DFT results

* transition state of the gas-phase ligand exchange Ir(acac)(CO)2 + AlH3 → IrH(CO)2 + AlH2(acac), singlet path, step 2 of 2; acac: acetylacetonate: ωB97X-D3(BJ) Ir-O distance (bond that the reaction breaks) 2.07 Å, Ir-O Mayer bond order (bond that the reaction breaks) 0.34, Al-H distance (bond that the reaction breaks) 2.05 Å, Al-H Mayer bond order (bond that the reaction breaks) 0.22, Ir-H distance (bond that the reaction forms) 1.66 Å, Ir-H Mayer bond order (bond that the reaction forms) 0.65
* amorphous MoO3 with 4.1 OH per nm² (a model of molybdenum's native oxide), carrying the product of O-H* + MoO2Cl2 → O-MoO2Cl* + HCl, reaction MoO2Cl* + H2 → MoHOCl(OH)*, 1.46 nm² supercell: r2SCAN+rVV10 (remark: not checked against measurements; one patch of a glass that a learned potential made; the precursor's own reaction is doubtful) activation barrier (from the adsorbed state) 1.46 eV, transition-state energy (relative to the separated reactants) 1.42 eV, reaction energy (from the separated reactants to the adsorbed products) 0.17 eV
* a-SiO2 (4.1 OH/nm²), tetraisopropoxohafnium adsorbed on a full inhibitor layer of acetic acid (bound by AcOH + OH* → C2H3O2* + H2O; 3.4 per nm²), less one molecule per cell,, 1.45 nm² supercell: transition-state theory on ωB97M-V//r2SCAN+rVV10 (remark: not checked against measurements; one patch of a glass that a learned potential made; the slab has a lower form; with estimated vibrations) Arrhenius activation energy of molecular desorption (250 °C) 1.88 eV, log10 of the rate constant of molecular desorption in s⁻¹ (150 °C) -0.7, log10 of the rate constant of molecular desorption in s⁻¹ (250 °C) 3.6, log10 of the rate constant of molecular desorption in s⁻¹ (350 °C) 6.5
* gaseous GaO(OH), name: hydroxooxogallium: ωB97M-V//ωB97X-D3(BJ) O 2p share of the orbital emptied by vertical ionization 90 %, Ga 4p share of the orbital emptied by vertical ionization 8 %, root-mean-square radius of the orbital emptied by vertical ionization 1.1 Å
* H-covered Si(001)-2×1, reaction H* + H* → H2(g) (recombinative desorption; both atoms leave one Si atom) with both atoms from the first of two neighbouring top atoms that aren't dimerised (SiH-H and SiH-H), 2.36 nm² cell: RPBE//r2SCAN+rVV10 (remark: r2SCAN+rVV10 missed its lab check on barriers) activation barrier 1.89 eV, reverse barrier (from the adsorbed products) 0.13 eV
* H2O2 adsorbed on Si0.5Ge0.5(100), with OH on each dimer's Si and H on its Ge, on alternate sides of the row, coverage 0.82 per nm², reacted: split into O (on Si), OH (on Si) and OH2 (with OH from the surface, unbound), 1 O-O and 1 O-H bonds opened: r2SCAN+rVV10 (remark: not checked against measurements; one random arrangement of the alloy; other products may be lower) reactive adsorption energy from the gas (negative if exothermic) -5.76 eV
* CaCu in P21/m, at the r2SCAN equilibrium geometry, lattice constants ordered b < a < c: HSE06 + Boltzmann transport with a constant mean free path (remark: not checked against measurements) transverse orbital magnetoresistance Δρ/ρ (averaged over three axes, with field times mean free path at 100 T nm) 5.7 %, transverse orbital magnetoresistance Δρ/ρ (averaged over three axes, with field times mean free path at 1000 T nm) 95 %, longitudinal orbital magnetoresistance Δρ/ρ (averaged over three axes, with field times mean free path at 100 T nm) 2.1 %, longitudinal orbital magnetoresistance Δρ/ρ (averaged over three axes, with field times mean free path at 1000 T nm) 23 %
* InGaZnO4 quenched into the amorphous state at 3 K ps⁻¹, Zn atom (bonded to 5 O; 3.27 Å from the defect) at an O vacancy (charge 0; the missing O was bonded to 1 In, 1 Ga and 1 Zn; nearest metals In at 1.7 Å, Zn at 2.0 Å, Ga at 2.1 Å, Zn at 2.8 Å and Ga at 3.1 Å): HSE06 on r2SCAN geometries (remark: such values missed their lab check; a learned potential made the glass; it may ionize in a larger cell; the sign means little, as η is near 1) quadrupole coupling C_Q of ⁶⁷Zn -24.4 MHz
* the reactant complex of the gas-phase protolysis GaF3 + N2H4 → Ga(NH2NH)F2 + HF, singlet: ωB97X-D3(BJ) H-F distance (bond that the reaction forms) 2.14 Å, H-F Mayer bond order (bond that the reaction forms) 0.04
* Ru(10-11) with adsorbed SiH: optB88-vdW//rev-vdW-DF2 (remark: the same calculation in rev-vdW-DF2 missed its lab check) formation energy (against SiH4(g) and H2(g)) -2.24 eV
* elementary step WO2(CH3)Cl* + * → WO2Cl* + CH3* on W(110): RPBE//rev-vdW-DF2 (remark: an earlier saddle may be higher; the saddle is mainly another motion than the bond's breaking) activation barrier from the adsorbed reactant 0.67 eV
* Si dangling bond with mixed back-bonding (two C, one N) near nitrided-SiO2-covered 4H-SiC(11-20), 0.6 Å into the 4H-SiC from interface 2, total charge 0, reaction: Si• + H2 → Si-H + H: RPBE (remark: one path at one site in one model; the end was held apart, and is no minimum; the same calculation in HSE06 missed its lab check) energy of the final state relative to the neutral dangling bond alone and H2 in the gas 1.34 eV
* B2 TiOs in Pm-3m, r2SCAN-optimized geometry: DFT-HSE06 mean Fermi velocity 7.60 ×10⁵ m/s
* bare TiN(100), reaction [C4H7O]* + HfCl4 → Cl* + [C4H7O]HfCl3* at a full inhibitor layer of butanal (bound by butanal → C4H7O* + ½ H2; 5.6 per nm²), 1.78 nm² cell: optB88-vdW//r2SCAN+rVV10 (remark: not checked against measurements; in the adsorbed product the ligand only bridges to the surface) reaction energy (from the separated reactants to the adsorbed products) 0.03 eV
* gaseous GeEt2Cl2, name: dichlorodiethylgermane: ωB97M-V//ωB97X-D3(BJ) Ge 4p share of the extra electron's orbital in the relaxed anion 37 %, Cl 3p share of the extra electron's orbital in the relaxed anion 28 %, Ge 4s share of the extra electron's orbital in the relaxed anion 20 %, C 2p share of the extra electron's orbital in the relaxed anion 8 %, root-mean-square radius of the extra electron's orbital in the relaxed anion 2.1 Å
* C2H4 adsorbed on an amorphous Si3N4 surface carrying 4.3 NH2 and 4.3 NH groups per nm², 0.86 intact molecules per nm²: r2SCAN+rVV10 (remark: one small patch, and a learned potential made the glass; the surface is metastable, as it has a lower form; at best metastable, as a reacted form is lower in r2SCAN+rVV10) shortest nonbonded distance from adsorbate C to surface H 2.56 Å, largest change in C-C bond length on adsorption 0.003 Å, largest change in C-H bond length on adsorption 0.003 Å